Simulation summary

According to optB88-vdW//rev-vdW-DF2, an adlayer of cod on Al-terminated θ-CuAl2(001) (1.46 nm² cell, cod: 1,5-cyclooctadiene) (remark: not checked against measurements; lies above a mixture of thinner and denser layers in rev-vdW-DF2) has a ΔE_ads per adsorbate (mean, 1.4 nm^-2, negative = exothermic) of -1.48 eV and a ΔE_ads per adsorbate (mean, 2.1 nm^-2, negative = exothermic) of -1.51 eV.

At the r2SCAN+rVV10//rev-vdW-DF2 level, adsorbed CH3 on the (111) surface of nickel (periodic surface cell of 0.85 square nanometres) (remark: not checked against measurements) shows a ΔE_ads per adsorbate (mean, 9.4 nm^-2, negative = exothermic) of -1.79 eV and a ΔE_ads per adsorbate (mean, 10.6 nm^-2, negative = exothermic) of -1.59 eV.

At the RPBE//rev-vdW-DF2 level, a COD overlayer on Rh(111) (1.01 nm² cell, cod: 1,5-cyclooctadiene) (remark: not checked against measurements) shows a ΔE_ads per adsorbate (mean, 1.0 nm^-2, negative = exothermic) of 0.05 eV, a ΔE_ads per adsorbate (mean, 2.0 nm^-2, negative = exothermic) of 0.23 eV and a ΔE_ads per adsorbate (mean, 3.0 nm^-2, negative = exothermic) of 0.45 eV.

At the RPBE//rev-vdW-DF2 level, adsorbed NO on the (211) surface of iridium (periodic surface cell of 1.09 square nanometres) shows a ΔE_ads per adsorbate (mean, 12.8 nm^-2, negative = exothermic) of -1.29 eV, a ΔE_ads per adsorbate (mean, 13.7 nm^-2, negative = exothermic) of -1.14 eV, a ΔE_ads per adsorbate (mean, 14.6 nm^-2, negative = exothermic) of -1.00 eV and a ΔE_ads per adsorbate (mean, 16.4 nm^-2, negative = exothermic) of -0.75 eV.

At the r2SCAN+rVV10//rev-vdW-DF2 level, CoAl(110) slab with Al/Co termination and a PF3 adsorbate layer (periodic surface cell of 0.91 square nanometres) (remark: not checked against measurements; at best metastable in rev-vdW-DF2; a forced packing, past saturation; the slab's lower magnetic state isn't used) shows a ΔE_ads per adsorbate (mean, 7.7 nm^-2, negative = exothermic) of -0.88 eV.

According to RPBE//rev-vdW-DF2, an adlayer of NO on Co/Si-terminated CoSi(100) (1.17 nm² cell) (remark: not checked against measurements; a forced packing, past saturation) has a ΔE_ads per adsorbate (mean, 15.4 nm^-2, negative = exothermic) of -0.44 eV.

At the r2SCAN+rVV10//rev-vdW-DF2 level, an adlayer of AlCl on Al-terminated Al3Ta(110) (1.4 nm² cell) (remark: not checked against measurements; lies above a mixture of thinner and denser layers in rev-vdW-DF2) shows a ΔE_ads per adsorbate (mean, 2.9 nm^-2, negative = exothermic) of -2.23 eV.

According to RPBE//rev-vdW-DF2, adsorbed CO on the (111) surface of platinum (periodic surface cell of 1.29 square nanometres) has a ΔE_ads per adsorbate (mean, 0.8 nm^-2, negative = exothermic) of -1.41 eV, a ΔE_ads per adsorbate (mean, 2.3 nm^-2, negative = exothermic) of -1.36 eV, a ΔE_ads per adsorbate (mean, 4.7 nm^-2, negative = exothermic) of -1.31 eV, a ΔE_ads per adsorbate (mean, 7.0 nm^-2, negative = exothermic) of -1.25 eV, a ΔE_ads per adsorbate (mean, 9.3 nm^-2, negative = exothermic) of -1.10 eV and a ΔE_ads per adsorbate (mean, 11.7 nm^-2, negative = exothermic) of -0.83 eV.

According to optB88-vdW//rev-vdW-DF2, a layer of adsorbed C6H6 on silicon-terminated Mo5Si3 (110) (periodic surface cell of 1.68 square nanometres) (remark: not checked against measurements) has a ΔE_ads per adsorbate (mean, 4.2 nm^-2, negative = exothermic) of -0.65 eV.

At the optB88-vdW//rev-vdW-DF2 level, CO adlayer on the Si-terminated MoSi2(112) surface (tetragonal phase) (periodic surface cell of 1.24 square nanometres) (remark: not checked against measurements; the surface itself rearranges; lies above a mixture of thinner and denser layers in rev-vdW-DF2) shows a ΔE_ads per adsorbate (mean, 3.2 nm^-2, negative = exothermic) of -0.64 eV and a ΔE_ads per adsorbate (mean, 4.8 nm^-2, negative = exothermic) of -0.68 eV.

According to rev-vdW-DF2, RhAl(110) slab with Al/Rh termination and an AlF adsorbate layer (periodic surface cell of 1.01 square nanometres) (remark: not checked against measurements) has a ΔE_ads per adsorbate (mean, 1.0 nm^-2, negative = exothermic) of -2.89 eV, a ΔE_ads per adsorbate (mean, 4.0 nm^-2, negative = exothermic) of -2.91 eV, a ΔE_ads per adsorbate (mean, 5.9 nm^-2, negative = exothermic) of -2.89 eV, a ΔE_ads per adsorbate (mean, 7.9 nm^-2, negative = exothermic) of -2.84 eV, a ΔE_ads per adsorbate (mean, 9.9 nm^-2, negative = exothermic) of -2.70 eV and a ΔE_ads per adsorbate (mean, 10.9 nm^-2, negative = exothermic) of -2.57 eV.

According to RPBE//rev-vdW-DF2, an adlayer of PhEt on Ru(10-11) (0.93 nm² cell, PhEt: ethylbenzene) (remark: not checked against measurements) has a ΔE_ads per adsorbate (mean, 1.1 nm^-2, negative = exothermic) of -0.70 eV, a ΔE_ads per adsorbate (mean, 2.2 nm^-2, negative = exothermic) of -0.06 eV and a ΔE_ads per adsorbate (mean, 3.2 nm^-2, negative = exothermic) of 0.87 eV.

At the RPBE//rev-vdW-DF2 level, an adlayer of tmeda on Ni/Si-terminated NiSi(010) (axes b < a < c) (1.16 nm² cell, tmeda: tetramethylethylenediamine) (remark: not checked against measurements; a wider cell binds a lone adsorbate more strongly) shows a ΔE_ads per adsorbate (mean, 0.9 nm^-2, negative = exothermic) of 0.38 eV.

At the optB88-vdW//rev-vdW-DF2 level, the CH3 adlayer on the Mo/N-terminated β-Mo2N(001) surface (periodic surface cell of 1.08 square nanometres) (remark: not checked against measurements) shows a ΔE_ads per adsorbate (mean, 0.9 nm^-2, negative = exothermic) of -2.23 eV, a ΔE_ads per adsorbate (mean, 2.8 nm^-2, negative = exothermic) of -2.28 eV, a ΔE_ads per adsorbate (mean, 4.6 nm^-2, negative = exothermic) of -2.26 eV, a ΔE_ads per adsorbate (mean, 5.6 nm^-2, negative = exothermic) of -2.27 eV, a ΔE_ads per adsorbate (mean, 7.4 nm^-2, negative = exothermic) of -2.26 eV and a ΔE_ads per adsorbate (mean, 8.3 nm^-2, negative = exothermic) of -2.20 eV.

At the RPBE//rev-vdW-DF2 level, adsorbed C6H6 on the (321) surface of molybdenum (periodic surface cell of 1.67 square nanometres) (remark: not checked against measurements) shows a ΔE_ads per adsorbate (mean, 0.6 nm^-2, negative = exothermic) of -0.98 eV, a ΔE_ads per adsorbate (mean, 1.2 nm^-2, negative = exothermic) of -0.95 eV, a ΔE_ads per adsorbate (mean, 1.8 nm^-2, negative = exothermic) of -0.93 eV and a ΔE_ads per adsorbate (mean, 2.4 nm^-2, negative = exothermic) of -0.69 eV.

According to RPBE//rev-vdW-DF2, an adlayer of tmeda on Si-terminated NiSi2(111) (1.15 nm² cell, tmeda: tetramethylethylenediamine) (remark: not checked against measurements) has a ΔE_ads per adsorbate (mean, 0.9 nm^-2, negative = exothermic) of 0.17 eV and a ΔE_ads per adsorbate (mean, 2.6 nm^-2, negative = exothermic) of 0.19 eV.

At the r2SCAN+rVV10//rev-vdW-DF2 level, CH3* on Si-terminated IrSi(011) (axis setting b < a < c) (periodic surface cell of 1.57 square nanometres) (remark: not checked against measurements) shows a ΔE_ads per adsorbate (mean, 10.2 nm^-2, negative = exothermic) of -2.11 eV.

According to optB88-vdW//rev-vdW-DF2, IrAl(110) slab with Al/Ir termination and an AlF adsorbate layer (periodic surface cell of 1.02 square nanometres) (remark: not checked against measurements; the surface itself rearranges; at best metastable in rev-vdW-DF2) has a ΔE_ads per adsorbate (mean, 12.7 nm^-2, negative = exothermic) of -2.34 eV.

According to rev-vdW-DF2, adsorbed CO on the (0001) surface of cobalt (periodic surface cell of 0.85 square nanometres) (remark: not checked against measurements) has a ΔE_ads per adsorbate (mean, 14.1 nm^-2, negative = exothermic) of -1.51 eV.

At the optB88-vdW//rev-vdW-DF2 level, an adlayer of NO on W(110) (1.14 nm² cell) (remark: a forced packing, past saturation) shows a ΔE_ads per adsorbate (mean, 18.4 nm^-2, negative = exothermic) of -1.81 eV.

At the r2SCAN+rVV10//rev-vdW-DF2 level, CO/δ-Ni2Si(100), Ni-terminated surface (lattice constants c > a > b) (periodic surface cell of 1.05 square nanometres) (remark: not checked against measurements; at best metastable in rev-vdW-DF2; a forced packing, past saturation) shows a ΔE_ads per adsorbate (mean, 15.3 nm^-2, negative = exothermic) of -0.74 eV.

According to optB88-vdW//rev-vdW-DF2, NO* on Si-terminated PtSi(011) (axis setting b < a < c) (periodic surface cell of 1.58 square nanometres) (remark: not checked against measurements; the surface itself rearranges) has a ΔE_ads per adsorbate (mean, 5.7 nm^-2, negative = exothermic) of -1.47 eV and a ΔE_ads per adsorbate (mean, 6.3 nm^-2, negative = exothermic) of -1.42 eV.

According to RPBE//rev-vdW-DF2, an adlayer of CH3 on Si/Ti-terminated Ti5Si3(0001) (1.44 nm² cell) (remark: not checked against measurements; its magnetic state may differ from rev-vdW-DF2's) has a ΔE_ads per adsorbate (mean, 2.8 nm^-2, negative = exothermic) of -2.20 eV, a ΔE_ads per adsorbate (mean, 4.2 nm^-2, negative = exothermic) of -1.88 eV and a ΔE_ads per adsorbate (mean, 9.7 nm^-2, negative = exothermic) of -1.19 eV.

According to rev-vdW-DF2, an adlayer of NO on Si-terminated ZrSi2(021) (axes c < a < b) (0.92 nm² cell) (remark: not checked against measurements; the surface itself rearranges) has a ΔE_ads per adsorbate (mean, 1.1 nm^-2, negative = exothermic) of -2.88 eV, a ΔE_ads per adsorbate (mean, 8.7 nm^-2, negative = exothermic) of -2.52 eV and a ΔE_ads per adsorbate (mean, 9.8 nm^-2, negative = exothermic) of -2.42 eV.